Relaxed structures from a DFT study of AlH(CH3)2 adsorbed on Al-terminated RuAl(100) precovered with 6.5 CH3 per nm²

They can include metastable forms and reference structures, such as a clean host or a free molecule. Learned potentials proposed many of the starting structures, and made any amorphous part.

A slab (Al49C9H28Ru36), relaxed in rev-vdW-DF2 with the first 48 atoms held:
122
Lattice="10.7907 0 0 -4.1503 9.9606 0 0 0 27.5" pbc="T T F"
Al 0 0 6
Al 4.15 0.83 6
Al 8.3 1.66 6
Al 1.66 2.49 6
Al 5.81 3.32 6
Al -0.83 4.15 6
Al 3.32 4.98 6
Al 7.471 5.81 6
Al 0.83 6.64 6
Al 4.98 7.471 6
Al -1.66 8.3 6
Al 2.49 9.131 6
Ru 2.075 0.415 7.496
Ru 6.225 1.245 7.496
Ru -0.415 2.075 7.496
Ru 3.735 2.905 7.496
Ru 7.886 3.735 7.496
Ru 1.245 4.565 7.496
Ru 5.395 5.395 7.496
Ru -1.245 6.225 7.496
Ru 2.905 7.056 7.496
Ru 7.055 7.886 7.496
Ru 0.415 8.716 7.496
Ru 4.565 9.546 7.496
Al 0 0 8.993
Al 4.15 0.83 8.993
Al 8.3 1.66 8.993
Al 1.66 2.49 8.993
Al 5.81 3.32 8.993
Al -0.83 4.15 8.993
Al 3.32 4.98 8.993
Al 7.471 5.81 8.993
Al 0.83 6.64 8.993
Al 4.98 7.471 8.993
Al -1.66 8.3 8.993
Al 2.49 9.131 8.993
Ru 2.075 0.415 10.489
Ru 6.225 1.245 10.489
Ru -0.415 2.075 10.489
Ru 3.735 2.905 10.489
Ru 7.886 3.735 10.489
Ru 1.245 4.565 10.489
Ru 5.395 5.395 10.489
Ru -1.245 6.225 10.489
Ru 2.905 7.056 10.489
Ru 7.055 7.886 10.489
Ru 0.415 8.716 10.489
Ru 4.565 9.546 10.489
Al 4.183 0.846 12.001
Al 8.248 1.658 12.013
Al 1.68 2.517 11.952
Al 5.84 3.313 12.022
Al -0.832 4.139 11.97
Al 3.335 4.966 11.994
Al 7.459 5.817 12.002
Al 0.827 6.662 11.974
Al 4.956 7.451 11.987
Al -1.673 8.274 11.962
Al 2.501 9.147 11.995
Al 6.64 9.951 11.965
Ru -0.406 2.064 13.435
Ru 2.07 0.413 13.452
Ru 3.768 2.914 13.503
Ru 7.915 3.795 13.539
Ru 1.22 4.635 13.508
Ru -1.218 6.161 13.502
Ru 2.89 6.982 13.516
Ru 6.988 7.893 13.506
Ru 0.402 8.727 13.48
Ru 4.617 9.516 13.508
Ru 5.395 5.423 13.569
Ru 6.189 1.244 13.746
Al 1.652 2.525 14.674
Al -1.692 8.266 14.686
Al 2.524 9.035 14.747
Al 8.412 1.678 14.82
Al 5.845 3.419 14.943
Al 0.04 0.033 15.046
Al 4.02 0.822 15.03
Al -0.794 4.081 15.079
Al 3.292 4.924 15.072
Al 7.51 5.884 15.064
Al 0.797 6.699 15.071
Al 4.927 7.45 15.093
Al 6.434 1.356 16.523
H 8.168 1.623 16.471
H 5.713 4.296 16.9
C 0.148 0.282 17.031
C 3.673 0.801 17.031
C 3.066 4.559 17.034
C 7.812 6.36 16.994
H 2.668 1.242 17.124
C -0.7 3.785 17.062
C 0.702 6.973 17.051
C 4.754 7.428 17.084
C 6.089 3.295 17.185
H 3.114 3.472 17.218
H -1.896 6.47 17.162
H 7.347 7.333 17.209
H 0.622 1.244 17.284
H 9.604 2.839 17.338
H 0.015 7.799 17.299
H 0.344 3.713 17.409
H 2.076 4.898 17.364
H 3.695 7.415 17.381
H -0.57 9.719 17.375
H 9.936 0.315 17.485
H 5.22 6.538 17.53
H 1.685 7.24 17.469
H -3.429 9.456 17.546
H 7.088 3.486 17.607
H -1.182 4.581 17.645
H 0.35 6.091 17.603
H 5.224 8.301 17.554
H 3.797 5.034 17.701
H 4.276 1.315 17.79
H 7.443 5.657 17.756
H 5.398 3.02 17.997
C 6.598 0.125 18.061
H 3.419 9.573 18.071
H 1.653 9.343 18.191
H 6.578 0.79 18.944

A slab (Al49C9H28Ru36), relaxed in rev-vdW-DF2 with the first 48 atoms held:
122
Lattice="10.7907 0 0 -4.1503 9.9606 0 0 0 27.5" pbc="T T F"
Al 0 0 6
Al 4.15 0.83 6
Al 8.3 1.66 6
Al 1.66 2.49 6
Al 5.81 3.32 6
Al -0.83 4.15 6
Al 3.32 4.98 6
Al 7.471 5.81 6
Al 0.83 6.64 6
Al 4.98 7.471 6
Al -1.66 8.3 6
Al 2.49 9.131 6
Ru 2.075 0.415 7.496
Ru 6.225 1.245 7.496
Ru -0.415 2.075 7.496
Ru 3.735 2.905 7.496
Ru 7.886 3.735 7.496
Ru 1.245 4.565 7.496
Ru 5.395 5.395 7.496
Ru -1.245 6.225 7.496
Ru 2.905 7.056 7.496
Ru 7.055 7.886 7.496
Ru 0.415 8.716 7.496
Ru 4.565 9.546 7.496
Al 0 0 8.993
Al 4.15 0.83 8.993
Al 8.3 1.66 8.993
Al 1.66 2.49 8.993
Al 5.81 3.32 8.993
Al -0.83 4.15 8.993
Al 3.32 4.98 8.993
Al 7.471 5.81 8.993
Al 0.83 6.64 8.993
Al 4.98 7.471 8.993
Al -1.66 8.3 8.993
Al 2.49 9.131 8.993
Ru 2.075 0.415 10.489
Ru 6.225 1.245 10.489
Ru -0.415 2.075 10.489
Ru 3.735 2.905 10.489
Ru 7.886 3.735 10.489
Ru 1.245 4.565 10.489
Ru 5.395 5.395 10.489
Ru -1.245 6.225 10.489
Ru 2.905 7.056 10.489
Ru 7.055 7.886 10.489
Ru 0.415 8.716 10.489
Ru 4.565 9.546 10.489
Al 10.772 0.025 12.022
Al 4.141 0.8 11.987
Al 8.319 1.611 12.013
Al 1.671 2.482 12.002
Al 5.801 3.316 11.965
Al -0.84 4.145 11.97
Al 3.301 4.958 11.962
Al 7.487 5.839 11.952
Al 0.851 6.646 11.974
Al 4.982 7.507 12.001
Al -1.678 8.309 11.994
Al 2.502 9.147 11.995
Ru 7.872 3.739 13.435
Ru 6.178 1.282 13.508
Ru -0.371 2.126 13.539
Ru 3.769 2.846 13.505
Ru 1.175 4.566 13.502
Ru 5.396 5.39 13.452
Ru -1.171 6.23 13.508
Ru 2.921 7.048 13.48
Ru 7.051 7.92 13.503
Ru 0.354 8.673 13.516
Ru 2.101 0.426 13.569
Ru 4.578 9.512 13.745
Al 3.301 4.937 14.686
Al 7.506 5.816 14.674
Al 2.389 9.125 14.748
Al 8.274 1.769 14.821
Al 0.078 0.07 14.943
Al 5.826 3.371 15.045
Al 5.023 7.348 15.03
Al 4.152 0.773 15.093
Al 1.714 2.555 15.064
Al -0.908 4.157 15.08
Al 0.897 6.633 15.07
Al -1.701 8.253 15.072
H 8.318 1.523 16.471
Al 4.588 9.78 16.523
H 0.94 0.274 16.903
C 2.039 3.019 16.993
C 6.015 3.57 17.03
C 5.136 7.022 17.032
C -1.951 7.903 17.033
C 4.201 0.608 17.084
C -1.216 4.128 17.062
H 5.932 6.266 17.126
C 1.183 6.651 17.052
C 10.661 0.25 17.184
H 3.116 2.966 17.207
H 1.722 4.059 17.163
H -2.978 7.546 17.22
H 8.891 3.312 17.339
H 6.722 4.378 17.28
H 2.21 6.341 17.301
H -1.686 5.062 17.411
H 4.21 6.534 17.375
H -1.269 7.107 17.358
H 0.451 9.589 17.382
H 3.201 0.693 17.531
H 6.431 2.658 17.487
H 5.069 3.8 17.546
H 1.044 7.66 17.469
H -0.33 1.25 17.598
H 4.824 1.382 17.551
H -0.295 3.991 17.645
H 0.506 5.983 17.601
H -1.776 8.756 17.703
H 1.536 2.406 17.756
H 5.375 7.777 17.792
H 6.515 9.473 18.003
H 6.701 0.211 18.078
C 3.387 9.461 18.061
H 2.994 8.446 18.184
H 4.014 9.682 18.945

A slab (Al49C9H28Ru36), relaxed in rev-vdW-DF2 with the first 48 atoms held:
122
Lattice="10.7907 0 0 -4.1503 9.9606 0 0 0 27.5" pbc="T T F"
Al 0 0 6
Al 4.15 0.83 6
Al 8.3 1.66 6
Al 1.66 2.49 6
Al 5.81 3.32 6
Al -0.83 4.15 6
Al 3.32 4.98 6
Al 7.471 5.81 6
Al 0.83 6.64 6
Al 4.98 7.471 6
Al -1.66 8.3 6
Al 2.49 9.131 6
Ru 2.075 0.415 7.496
Ru 6.225 1.245 7.496
Ru -0.415 2.075 7.496
Ru 3.735 2.905 7.496
Ru 7.886 3.735 7.496
Ru 1.245 4.565 7.496
Ru 5.395 5.395 7.496
Ru -1.245 6.225 7.496
Ru 2.905 7.056 7.496
Ru 7.055 7.886 7.496
Ru 0.415 8.716 7.496
Ru 4.565 9.546 7.496
Al 0 0 8.993
Al 4.15 0.83 8.993
Al 8.3 1.66 8.993
Al 1.66 2.49 8.993
Al 5.81 3.32 8.993
Al -0.83 4.15 8.993
Al 3.32 4.98 8.993
Al 7.471 5.81 8.993
Al 0.83 6.64 8.993
Al 4.98 7.471 8.993
Al -1.66 8.3 8.993
Al 2.49 9.131 8.993
Ru 2.075 0.415 10.489
Ru 6.225 1.245 10.489
Ru -0.415 2.075 10.489
Ru 3.735 2.905 10.489
Ru 7.886 3.735 10.489
Ru 1.245 4.565 10.489
Ru 5.395 5.395 10.489
Ru -1.245 6.225 10.489
Ru 2.905 7.056 10.489
Ru 7.055 7.886 10.489
Ru 0.415 8.716 10.489
Ru 4.565 9.546 10.489
Al 0.004 0.014 11.971
Al 4.176 0.835 12.01
Al 8.255 1.633 11.999
Al 1.681 2.494 11.962
Al 5.827 3.302 12.002
Al -0.829 4.163 11.967
Al 3.309 4.963 11.983
Al 7.464 5.825 11.973
Al 0.846 6.669 11.988
Al 4.976 7.462 11.977
Al -1.67 8.278 11.986
Al 2.481 9.145 12.006
Ru -0.415 2.098 13.434
Ru 2.081 0.359 13.509
Ru 3.763 2.91 13.5
Ru 7.911 3.744 13.481
Ru 1.213 4.618 13.514
Ru 5.346 5.405 13.523
Ru -1.188 6.213 13.508
Ru 2.934 6.997 13.515
Ru 7.018 7.945 13.5
Ru 0.35 8.718 13.531
Ru 4.618 9.507 13.516
Ru 6.192 1.247 13.726
Al 1.652 2.497 14.679
Al 7.476 5.84 14.69
Al 2.508 9.043 14.747
Al 8.407 1.661 14.82
Al 5.844 3.423 14.919
Al 4.043 0.837 15.043
Al 0.029 0.096 15.059
Al -0.828 4.139 15.066
Al 3.268 4.917 15.064
Al 0.869 6.698 15.07
Al 4.995 7.45 15.092
Al -1.731 8.219 15.062
Al 6.401 1.392 16.533
H 8.147 1.685 16.457
C 0.074 0.519 17.024
H 5.496 4.255 16.973
C 3.069 4.529 17.026
C 1.051 7.028 17.036
C -2.043 7.782 16.996
C 3.847 0.905 17.076
H 2.768 1.133 17.144
C 6.185 3.406 17.122
C -0.896 4.025 17.066
C 5.083 7.366 17.09
H 0.505 1.524 17.187
H 3.351 3.485 17.231
H -1.533 6.841 17.244
H -3.12 7.633 17.166
H 7.197 3.81 17.272
H 2.009 4.63 17.293
H 2.112 7.064 17.321
H 0.607 8 17.289
H 9.414 3.094 17.399
H 5.667 6.497 17.439
H 9.851 0.557 17.453
H 0.108 4.036 17.519
H -1.454 4.863 17.515
H 4.086 7.276 17.544
H 5.555 8.261 17.52
H -0.171 9.874 17.524
H -3.488 9.774 17.623
H 3.631 5.168 17.722
H 0.567 6.277 17.678
H -1.706 8.53 17.728
H 4.312 1.629 17.762
H 3.398 9.378 17.783
C 6.771 0.155 18.034
H 5.832 3.03 18.101
H 1.769 9.583 18.471
H 7.212 0.804 18.813

A slab (Al49C9H28Ru36), relaxed in rev-vdW-DF2 with the first 48 atoms held:
122
Lattice="10.7907 0 0 -4.1503 9.9606 0 0 0 27.5" pbc="T T F"
Al 0 0 6
Al 4.15 0.83 6
Al 8.3 1.66 6
Al 1.66 2.49 6
Al 5.81 3.32 6
Al -0.83 4.15 6
Al 3.32 4.98 6
Al 7.471 5.81 6
Al 0.83 6.64 6
Al 4.98 7.471 6
Al -1.66 8.3 6
Al 2.49 9.131 6
Ru 2.075 0.415 7.496
Ru 6.225 1.245 7.496
Ru -0.415 2.075 7.496
Ru 3.735 2.905 7.496
Ru 7.886 3.735 7.496
Ru 1.245 4.565 7.496
Ru 5.395 5.395 7.496
Ru -1.245 6.225 7.496
Ru 2.905 7.056 7.496
Ru 7.055 7.886 7.496
Ru 0.415 8.716 7.496
Ru 4.565 9.546 7.496
Al 0 0 8.993
Al 4.15 0.83 8.993
Al 8.3 1.66 8.993
Al 1.66 2.49 8.993
Al 5.81 3.32 8.993
Al -0.83 4.15 8.993
Al 3.32 4.98 8.993
Al 7.471 5.81 8.993
Al 0.83 6.64 8.993
Al 4.98 7.471 8.993
Al -1.66 8.3 8.993
Al 2.49 9.131 8.993
Ru 2.075 0.415 10.489
Ru 6.225 1.245 10.489
Ru -0.415 2.075 10.489
Ru 3.735 2.905 10.489
Ru 7.886 3.735 10.489
Ru 1.245 4.565 10.489
Ru 5.395 5.395 10.489
Ru -1.245 6.225 10.489
Ru 2.905 7.056 10.489
Ru 7.055 7.886 10.489
Ru 0.415 8.716 10.489
Ru 4.565 9.546 10.489
Al 4.162 0.825 11.99
Al 8.285 1.682 12.001
Al 1.673 2.502 11.97
Al 5.82 3.28 11.975
Al -0.817 4.161 12.014
Al 3.301 4.983 11.983
Al 7.49 5.831 11.98
Al 0.808 6.608 12.011
Al 4.982 7.483 11.953
Al -1.638 8.293 11.994
Al 2.475 9.148 11.995
Al 6.617 9.951 11.967
Ru 5.41 5.409 13.432
Ru 1.99 0.409 13.489
Ru -0.34 2.067 13.502
Ru 3.701 2.942 13.495
Ru 7.903 3.794 13.498
Ru 2.87 7.022 13.501
Ru 7.117 7.905 13.514
Ru 0.423 8.661 13.516
Ru 4.555 9.56 13.467
Ru 1.252 4.534 13.564
Ru -1.27 6.224 13.574
Ru 6.23 1.221 13.726
Al 4.036 0.812 14.708
Al 5.788 3.405 14.728
Al 4.997 7.478 14.678
Al 8.444 1.723 14.813
Al 2.523 9.002 14.917
Al 1.685 2.484 15.094
Al -0.837 4.118 15.083
Al 3.356 5.019 15.056
Al 7.445 5.857 15.085
Al 0.799 6.565 15.077
Al -1.62 8.344 15.075
Al 6.571 9.912 15.065
Al 6.5 1.164 16.426
H 8.142 1.611 16.487
H 2.911 8.162 16.906
C -1.136 3.707 17.031
C 3.765 5.266 17.005
C -1.315 8.809 17.006
C 6.229 9.669 17.032
C 1.859 2.399 17.083
C 7.297 5.955 17.079
C 0.751 6.372 17.071
C 2.652 9.207 17.149
H 4.843 5.14 17.18
H -0.244 8.724 17.236
H 5.567 8.795 17.176
H -1.615 9.851 17.19
H -0.735 2.715 17.28
H 8.58 3.692 17.258
H 3.522 6.287 17.344
H 2.908 2.237 17.377
H 1.147 5.388 17.351
H -0.289 6.422 17.417
H 6.648 6.785 17.402
H 9.865 0.572 17.482
H 1.26 1.593 17.528
H 6.898 5.032 17.53
H -2.506 6.12 17.536
H 1.533 3.336 17.555
H 1.315 7.113 17.648
H -3.661 9.473 17.627
H 5.29 3.139 17.737
H -0.671 4.425 17.718
H 3.237 4.582 17.683
H -1.851 8.183 17.736
H 1.766 9.129 17.797
H 3.51 9.539 17.758
C 5.642 2.115 17.923
H 4.778 1.539 18.291
H 6.385 2.163 18.737

A slab (Al49C9H28Ru36), relaxed in rev-vdW-DF2 with the first 48 atoms held:
122
Lattice="10.7907 0 0 -4.1503 9.9606 0 0 0 27.5" pbc="T T F"
Al 0 0 6
Al 4.15 0.83 6
Al 8.3 1.66 6
Al 1.66 2.49 6
Al 5.81 3.32 6
Al -0.83 4.15 6
Al 3.32 4.98 6
Al 7.471 5.81 6
Al 0.83 6.64 6
Al 4.98 7.471 6
Al -1.66 8.3 6
Al 2.49 9.131 6
Ru 2.075 0.415 7.496
Ru 6.225 1.245 7.496
Ru -0.415 2.075 7.496
Ru 3.735 2.905 7.496
Ru 7.886 3.735 7.496
Ru 1.245 4.565 7.496
Ru 5.395 5.395 7.496
Ru -1.245 6.225 7.496
Ru 2.905 7.056 7.496
Ru 7.055 7.886 7.496
Ru 0.415 8.716 7.496
Ru 4.565 9.546 7.496
Al 0 0 8.993
Al 4.15 0.83 8.993
Al 8.3 1.66 8.993
Al 1.66 2.49 8.993
Al 5.81 3.32 8.993
Al -0.83 4.15 8.993
Al 3.32 4.98 8.993
Al 7.471 5.81 8.993
Al 0.83 6.64 8.993
Al 4.98 7.471 8.993
Al -1.66 8.3 8.993
Al 2.49 9.131 8.993
Ru 2.075 0.415 10.489
Ru 6.225 1.245 10.489
Ru -0.415 2.075 10.489
Ru 3.735 2.905 10.489
Ru 7.886 3.735 10.489
Ru 1.245 4.565 10.489
Ru 5.395 5.395 10.489
Ru -1.245 6.225 10.489
Ru 2.905 7.056 10.489
Ru 7.055 7.886 10.489
Ru 0.415 8.716 10.489
Ru 4.565 9.546 10.489
Al 4.17 0.862 12.003
Al 8.251 1.663 12.015
Al 1.68 2.474 11.95
Al 5.84 3.309 12.018
Al -0.844 4.144 11.975
Al 3.334 4.974 11.973
Al 7.436 5.825 12.011
Al 0.814 6.654 11.956
Al 5.007 7.464 12.002
Al -1.669 8.268 11.987
Al 2.498 9.16 11.985
Al 6.644 9.947 11.979
Ru -0.413 2.067 13.45
Ru 2.075 0.348 13.492
Ru 3.758 2.947 13.496
Ru 7.907 3.794 13.543
Ru 1.233 4.566 13.451
Ru -1.285 6.184 13.505
Ru 2.926 7.017 13.464
Ru 0.389 8.756 13.477
Ru 4.612 9.529 13.506
Ru 5.368 5.41 13.564
Ru 7.067 7.915 13.565
Ru 6.194 1.241 13.735
Al 1.659 2.472 14.67
Al 0.815 6.65 14.693
Al 2.517 9.034 14.745
Al 8.405 1.692 14.845
Al 5.83 3.399 14.94
Al 4.017 0.892 15.012
Al 3.256 4.967 15.05
Al -1.611 8.236 15.049
Al 0.033 0.035 15.073
Al -0.79 4.122 15.057
Al 7.436 5.861 15.09
Al 4.976 7.473 15.061
Al 6.404 1.315 16.531
H 8.141 1.667 16.501
H 5.347 4.077 16.948
C -0.954 8.046 16.947
C 3.655 1.177 16.994
C -0.621 3.958 17.047
C 2.818 4.909 17.014
C 4.597 7.565 17.019
H 0.014 8.558 17.046
C 0.091 0.291 17.061
H 2.698 0.644 17.09
C 7.432 6.106 17.08
H 3.453 2.244 17.171
C 5.992 3.213 17.196
H 2.192 4.033 17.245
H -0.788 6.976 17.154
H 3.523 7.744 17.18
H 0.725 1.145 17.347
H 0.134 3.204 17.32
H 2.212 5.793 17.285
H 7.419 7.177 17.322
H 9.879 0.507 17.462
H 6.946 3.624 17.544
H 9.228 3.631 17.513
H -0.318 4.898 17.536
H 5.147 8.377 17.511
H 6.547 5.678 17.561
H 8.316 5.67 17.564
H 4.837 6.64 17.555
H -3.67 9.371 17.596
H 3.66 4.899 17.721
H 4.256 0.802 17.832
H -1.605 8.423 17.751
C 6.555 0.04 18.047
H 1.831 9.065 17.995
H 5.451 2.8 18.065
H 3.453 9.749 18.249
H 6.172 0.596 18.921

A slab (Al49C9H28Ru36), relaxed in rev-vdW-DF2 with the first 48 atoms held:
122
Lattice="10.7907 0 0 -4.1503 9.9606 0 0 0 27.5" pbc="T T F"
Al 0 0 6
Al 4.15 0.83 6
Al 8.3 1.66 6
Al 1.66 2.49 6
Al 5.81 3.32 6
Al -0.83 4.15 6
Al 3.32 4.98 6
Al 7.471 5.81 6
Al 0.83 6.64 6
Al 4.98 7.471 6
Al -1.66 8.3 6
Al 2.49 9.131 6
Ru 2.075 0.415 7.496
Ru 6.225 1.245 7.496
Ru -0.415 2.075 7.496
Ru 3.735 2.905 7.496
Ru 7.886 3.735 7.496
Ru 1.245 4.565 7.496
Ru 5.395 5.395 7.496
Ru -1.245 6.225 7.496
Ru 2.905 7.056 7.496
Ru 7.055 7.886 7.496
Ru 0.415 8.716 7.496
Ru 4.565 9.546 7.496
Al 0 0 8.993
Al 4.15 0.83 8.993
Al 8.3 1.66 8.993
Al 1.66 2.49 8.993
Al 5.81 3.32 8.993
Al -0.83 4.15 8.993
Al 3.32 4.98 8.993
Al 7.471 5.81 8.993
Al 0.83 6.64 8.993
Al 4.98 7.471 8.993
Al -1.66 8.3 8.993
Al 2.49 9.131 8.993
Ru 2.075 0.415 10.489
Ru 6.225 1.245 10.489
Ru -0.415 2.075 10.489
Ru 3.735 2.905 10.489
Ru 7.886 3.735 10.489
Ru 1.245 4.565 10.489
Ru 5.395 5.395 10.489
Ru -1.245 6.225 10.489
Ru 2.905 7.056 10.489
Ru 7.055 7.886 10.489
Ru 0.415 8.716 10.489
Ru 4.565 9.546 10.489
Al 4.145 0.816 11.989
Al 8.302 1.659 11.988
Al 1.668 2.509 11.988
Al 5.8 3.327 11.992
Al -0.842 4.13 11.973
Al 3.343 4.966 11.98
Al 7.481 5.82 11.989
Al 0.831 6.642 11.977
Al 4.966 7.456 11.989
Al -1.682 8.315 11.976
Al 2.503 9.148 11.974
Al -4.141 9.955 11.989
Ru 2.059 0.48 13.531
Ru 6.184 1.276 13.533
Ru -0.367 2.042 13.533
Ru 3.749 2.844 13.539
Ru 7.841 3.76 13.531
Ru 1.24 4.586 13.492
Ru 5.457 5.407 13.54
Ru -1.228 6.226 13.488
Ru 2.886 7.052 13.496
Ru 6.991 7.876 13.529
Ru 0.42 8.7 13.49
Ru 4.614 9.515 13.53
Al 8.307 1.657 14.747
Al -0.844 4.128 14.745
Al 3.349 4.96 14.72
Al -1.693 8.322 14.708
Al 2.506 9.152 14.747
Al 4.121 0.756 15.082
Al 1.688 2.574 15.09
Al 5.781 3.341 15.081
Al 7.529 5.864 15.079
Al 0.823 6.645 15.078
Al 4.92 7.418 15.092
Al -4.121 9.942 15.104
C 4.011 0.362 17.041
C 1.796 2.971 17.049
C 7.857 6.087 17.04
C 10.755 0.019 17.095
C 5.945 3.228 17.089
C 0.779 6.665 17.07
C 4.635 7.203 17.059
H 2.563 3.746 17.241
H 5.931 2.148 17.315
H 6.914 3.692 17.334
H 4.328 6.165 17.291
H -2.729 7.151 17.261
H -1.099 9.817 17.259
H 0.848 3.368 17.446
H -2.041 5.529 17.362
H 3.833 7.86 17.433
H 0.659 9.631 17.353
H 0.185 1.022 17.483
H 0.69 5.651 17.491
H 1.693 7.107 17.501
H -0.073 7.249 17.454
H 5.603 9.703 17.455
H 7.359 0.169 17.638
H -3.473 9.282 17.567
H 4.053 1.24 17.701
H 2.066 2.101 17.664
H 9.318 3.018 17.654
H 5.154 3.723 17.67
H 7.022 5.791 17.69
H 5.531 7.414 17.659
C 7.221 0.343 18.724
C 9.093 3.086 18.736
H -1.611 4.142 19.032
H 2.12 9.836 19.019
Al 7.347 2.266 19.171
H -0.891 2.531 19.247
H 3.883 9.75 19.226
H 6.382 2.918 20.261

A slab (Al48C7H21Ru36), relaxed in rev-vdW-DF2 with the first 48 atoms held:
112
Lattice="10.7907 0 0 -4.1503 9.9606 0 0 0 27.5" pbc="T T F"
Al 0 0 6
Al 4.15 0.83 6
Al 8.3 1.66 6
Al 1.66 2.49 6
Al 5.81 3.32 6
Al -0.83 4.15 6
Al 3.32 4.98 6
Al 7.471 5.81 6
Al 0.83 6.64 6
Al 4.98 7.471 6
Al -1.66 8.3 6
Al 2.49 9.131 6
Ru 2.075 0.415 7.496
Ru 6.225 1.245 7.496
Ru -0.415 2.075 7.496
Ru 3.735 2.905 7.496
Ru 7.886 3.735 7.496
Ru 1.245 4.565 7.496
Ru 5.395 5.395 7.496
Ru -1.245 6.225 7.496
Ru 2.905 7.056 7.496
Ru 7.055 7.886 7.496
Ru 0.415 8.716 7.496
Ru 4.565 9.546 7.496
Al 0 0 8.993
Al 4.15 0.83 8.993
Al 8.3 1.66 8.993
Al 1.66 2.49 8.993
Al 5.81 3.32 8.993
Al -0.83 4.15 8.993
Al 3.32 4.98 8.993
Al 7.471 5.81 8.993
Al 0.83 6.64 8.993
Al 4.98 7.471 8.993
Al -1.66 8.3 8.993
Al 2.49 9.131 8.993
Ru 2.075 0.415 10.489
Ru 6.225 1.245 10.489
Ru -0.415 2.075 10.489
Ru 3.735 2.905 10.489
Ru 7.886 3.735 10.489
Ru 1.245 4.565 10.489
Ru 5.395 5.395 10.489
Ru -1.245 6.225 10.489
Ru 2.905 7.056 10.489
Ru 7.055 7.886 10.489
Ru 0.415 8.716 10.489
Ru 4.565 9.546 10.489
Al 4.149 0.826 11.976
Al 8.286 1.667 11.966
Al 1.657 2.51 11.967
Al 5.827 3.345 11.977
Al -0.813 4.148 11.989
Al 3.329 4.966 11.993
Al 7.467 5.825 12.007
Al 0.817 6.653 11.993
Al 4.963 7.472 11.993
Al -1.68 8.272 11.985
Al 2.504 9.114 11.973
Al -4.132 9.948 11.988
Ru 2.089 0.415 13.494
Ru 6.195 1.238 13.502
Ru -0.423 2.06 13.481
Ru 3.75 2.891 13.486
Ru 7.928 3.783 13.527
Ru 1.246 4.638 13.541
Ru 2.893 6.982 13.538
Ru 0.408 8.724 13.494
Ru 4.617 9.547 13.507
Ru 5.379 5.452 13.55
Ru -1.236 6.16 13.557
Ru 6.992 7.876 13.559
Al 8.281 1.665 14.743
Al 1.655 2.518 14.71
Al 5.83 3.352 14.737
Al -1.684 8.268 14.731
Al 2.515 9.103 14.718
Al 0.056 0.025 15.073
Al 4.138 0.823 15.068
Al -0.776 4.092 15.098
Al 3.331 4.903 15.096
Al 7.457 5.829 15.107
Al 0.802 6.705 15.104
Al 4.906 7.509 15.104
C 0.269 0.22 17.052
C 4.239 0.816 17.062
C -0.666 3.789 17.072
C 3.341 4.536 17.065
C 7.365 5.719 17.098
C 0.721 6.994 17.082
C 4.584 7.803 17.062
H 3.946 8.697 17.208
H 0.915 1.082 17.294
H 2.889 3.55 17.277
H 4.954 0.055 17.42
H 9.457 2.967 17.386
H 0.354 3.498 17.379
H 7.574 4.694 17.444
H -0.215 7.507 17.368
H 1.551 7.631 17.432
H 3.271 0.592 17.541
H 4.576 1.789 17.457
H 4.368 4.5 17.469
H 6.367 5.993 17.468
H 4.065 6.958 17.534
H -3.407 9.291 17.502
H 10.106 0.379 17.579
H 8.092 6.38 17.6
H 5.505 7.99 17.63
H -0.939 4.674 17.662
H 2.784 5.276 17.656
H 0.764 6.06 17.66
